First-principles data

Calculations on Ti₃RhCo₂Ir₆ in P2/m with mBEEF (remark: doubtful: it includes the strain energy of another functional's geometry) yield an energy of mixing ΔE_mix (reference states: Ti₃RhCo₈ and Ti₃RhIr₈, both in space group P2/m) of 5.465 meV atom⁻¹.